Calculated properties

compound	symmetry	theory	G [GPa]	E [GPa]	lateral contraction ratio ν	mass density [g/cm³]	bulk modulus of elasticity [GPa]	universal anisotropy index (5G_V/GR + KV/KR − 6)
GaBa2Ge	P21/m, monoclinic	r2SCAN meta-GGA	18.7	46.2	0.23	5.04	28.0	0.69
Rh2Sb	Pnma, orthorhombic	r2SCAN meta-GGA	54.6	149	0.36	11.3	177	0.35
MgPt9Zn2	P4/mmm	r2SCAN meta-GGA	78.4	211	0.34	17.7	225	0.68
C8H6Br4	P-1, triclinic	r²SCAN+rVV10	4.1	11.1	0.34	2.71	10.8	3.0